Computed values

formula, system, theory, remark, "Hf 4f7/2 BE (vs. E_vac of the adsorbate-free surface, one-point calibration to experiment) [eV]"
bare monoclinic HfO2(-111), "surface Hf atom (bonded to 6 O, and to N of the adsorbate; 0.9 Å below the adsorbate-free surface's top heavy atom; one of 3 alike) beside the adsorbed product of the step HfCp(NMe2)3 → Hf(C5H5)(NMe2)2* + NMe2*, coverage 0.76 per nm²", r2SCAN ΔSCF on r2SCAN+rVV10 geometries, "its lab check passed, but had no case like this; its calibration, in a metal, may not carry over; the product may have lower forms; less sure for a transition metal in a compound", 21.47